First-principles data

1. amorphous H40N27Si25C8 at 2.285 g/cm³: r²SCAN with HSE06's shift (remark: a learned potential made the glass; this method failed a lab check: refractive index) refractive index at 633 nm 1.993
2. melt-quenched amorphous Si–B–O (18.8 at.% Si, 17.4 at.% B and 63.8 at.% O): r²SCAN+rVV10 (remark: a learned potential made the glass) density 2.037 g/cm³, Young's modulus 37.4 GPa, mean coordination of the cations 3.51, mean bond length 1.517 Å, formation energy -2.76 eV/atom
3. amorphous Ge18.5Si15Se66.5: HSE06 (remark: a learned potential made the glass) calculated gap without tail states 2.56 eV
4. melt-quenched amorphous GeTeS (atomic ratio Ge:Te:S = 47:17:36): r2SCAN (remark: a learned potential made the glass) static dielectric constant 19.5
5. melt-quenched amorphous Si–O–N (36.3 at.% Si, 45.9 at.% O and 17.8 at.% N): r2SCAN (remark: a learned potential made the glass) static dielectric constant 5.13
6. amorphous Al38Hf38Ta24 oxide: r²SCAN with HSE06's shift (remark: a learned potential made the glass) calculated Tauc gap 4.93 eV, refractive index at 633 nm 1.987
7. melt-quenched amorphous GeSiSeS (atomic ratio Ge:Si:Se:S = 23:28:24:25): r²SCAN with HSE06's shift (remark: a learned potential made the glass; this method failed a lab check: Tauc gap, between like materials) calculated Tauc gap 1.40 eV
8. melt-quenched amorphous GeSbTe (atomic ratio Ge:Sb:Te = 24:8:68): r²SCAN with HSE06's shift (remark: a learned potential made the glass; this method failed a lab check: Tauc gap, between like materials) calculated Tauc gap 0.560 eV
9. melt-quenched amorphous Al–Y–Si–O (21.2 at.% Al, 14.1 at.% Y, 3.9 at.% Si and 60.8 at.% O): HSE06 (remark: a learned potential made the glass) calculated gap with tail states 5.39 eV
10. amorphous Ge42Ti27Nb19Hf12 oxide: r²SCAN+rVV10 (remark: a learned potential made the glass) density 4.609 g/cm³, Young's modulus 74.7 GPa, mean coordination of the cations 4.95, mean bond length 1.889 Å, formation energy -2.59 eV/atom
11. melt-quenched amorphous GeAsSbTe (atomic ratio Ge:As:Sb:Te = 27:23:18:32): r²SCAN with HSE06's shift (remark: a learned potential made the glass) refractive index at 1550 nm 4.926
12. melt-quenched amorphous Zr–Ti–O (19 at.% Zr, 14.3 at.% Ti and 66.7 at.% O): r²SCAN+rVV10 (remark: a learned potential made the glass) density 4.955 g/cm³, Young's modulus 129 GPa, mean coordination of the cations 6.26, mean bond length 2.062 Å, formation energy -3.51 eV/atom
13. melt-quenched amorphous AsSbSe (atomic ratio As:Sb:Se = 11:50:39): r²SCAN+rVV10 (remark: a learned potential made the glass) density 5.521 g/cm³, Young's modulus 25.4 GPa, mean coordination 2.75, mean bond length 2.705 Å, formation energy -0.0689 eV/atom
14. melt-quenched amorphous GeSbTeS (atomic ratio Ge:Sb:Te:S = 20:7:23:50): r2SCAN (remark: a learned potential made the glass) static dielectric constant 11.7
15. melt-quenched amorphous GaGeSiSe (atomic ratio Ga:Ge:Si:Se = 11:25:20:44): r2SCAN (remark: a learned potential made the glass) static dielectric constant 14.5
16. melt-quenched amorphous Si–B–O–N (24.5 at.% Si, 13.8 at.% B, 45.7 at.% O and 16 at.% N): r²SCAN+rVV10 (remark: a learned potential made the glass) density 2.222 g/cm³, Young's modulus 75.6 GPa, mean coordination of the cations 3.62, mean bond length 1.583 Å, formation energy -2.27 eV/atom